Q: What does PBE give for ScZn<sub>2</sub>Se<sub>3</sub>F (space group P-6m2)?
A: The calculated band gap is 0.99 eV.

Q: What does PBEsol give for Au<sub>3</sub>Cu<sub>5</sub>Sb<sub>8</sub> (space group P-3m1)?
A: The volume is 20.4 Å³/atom.